DFT results

Q: What does HSEsol give for CaSnPbTe3 (Imm2) (remark: doubtful: it includes the strain energy of another functional's geometry)?
A: The energy of mixing ΔE_mix (reference states: CaPb2Te3 and CaSn2Te3, both in space group Immm) is 1.568 meV atom⁻¹.

Q: What does HSE06 give for AlGaS3 (Cc)?
A: The computed band gap Eg is 3.45 eV.

Task: estimate the HSE06 result for NaInSnF6 (P312) ((0001) plane strained biaxially by +1%).
Answer: strain perpendicular to the (0001) plane -1.217 %

Task: estimate the PBEsol result for Zn2SnSiO6 (R3) ((11-20) plane strained biaxially by +2.4%).
Answer: volume per atom 10.1 A^3/atom

Q: What does PBEsol give for LaZnAl (Imm2) (+1% biaxial strain in the (001) plane)?
A: The volume per atom is 22.4 A^3/atom.

Task: estimate the PBEsol result for LiSbSe2 (R-3m).
Answer: bulk modulus B 43 GPa

Task: estimate the RPA@r²SCAN result for InB3P4 (P-4m2).
Answer: ΔEf -0.19 eV/atom

Q: What does r²SCAN give for Ni3PdIn4 (Im-3m)?
A: The mean density of states in a window of roughly ±0.4 eV centred on EF is 0.443 states/eV per atom, the highest Γ-point phonon frequency of the simulation cell is 207.9 cm^-1 and the energy of mixing ΔE_mix (reference states: PdIn and NiIn, both in space group Pm-3m) is 24.77 meV atom⁻¹.

Task: estimate the HSE06 result for GaAl2N3 (I4/mmm) (under 10 GPa).
Answer: volume per atom 8.3 A^3/atom

Q: What does PBEsol give for WGe5C6 (C222) (under 6 GPa) (remark: without LO-TO splitting)?
A: The top zone-centre optical mode is 784 cm^-1.

Task: estimate the HSEsol result for Ba2AuCu (R3m).
Answer: lowest zone-centre optic mode frequency (negative when imaginary) 48.22 cm^-1

Task: estimate the PET-MAD-S 1.6 (machine-learned potential) result for La2InSn (P4/mmm) (in the La2InGa lattice) (remark: doubtful: it relaxed to a cell whose proportions differ from the given one's by over 8%).
Answer: lowest zone-centre optic mode frequency (negative when imaginary) 70.25 cm^-1

Task: estimate the HSE06+D3(BJ) result for 2H-NbSe2 (+4.5% equibiaxial strain in (0001), other strain components zero).
Answer: mean density of states in a window of roughly ±0.2 eV centred on EF 0.840 states/eV per atom, strain energy 55.06 meV atom⁻¹ and mean in-plane stress (negative in compression) 8.556 GPa

Q: What does PBEsol give for Ti6Al2InN3 (C2/m)?
A: The volume per atom is 13.3 A^3/atom.

Task: estimate the r²SCAN+SOC result for Rb2PdHg2Cl8 (C2/m) (+1.5% shear strain between [010] and [001]).
Answer: strain energy 0.082 meV atom⁻¹ and shear component of the stress tensor 0.061 GPa

Q: What does PBEsol give for ZrTiCu2Si4 (P4mm)?
A: The mean density of states in a window of roughly ±0.2 eV centred on EF is 0.451 states/eV per atom, the VRH shear modulus G is 95.78 GPa, the E_VRH is 235.2 GPa, the c11 is 249.0 GPa, the c12 is 109.7 GPa and the c13 is 95.25 GPa.